| formula | space group | system | functional | result |
|---|---|---|---|---|
| Al2BN2P | P3m1, #156 | - | HSEsol | density of states N(E) averaged over approximately EF ± 0.4 eV 0.099 states/eV per atom |
| Na3CrH6 | C2/m, #12 | - | HSE06 | maximum spin magnetic moment on a single atom 2.988 μB; median optical transition energy 7.772 eV |
| SrMoW5S8 | P1, #1 | at 10 GPa | LDA | density of states N(E) averaged over approximately EF ± 0.4 eV 0.467 states/eV per atom |
| RaAgSF | P4/nmm, #129 | -1.5% uniaxial strain along [001] | TASK | hole effective mass mh* harmonically averaged over directions 1.019 m_e |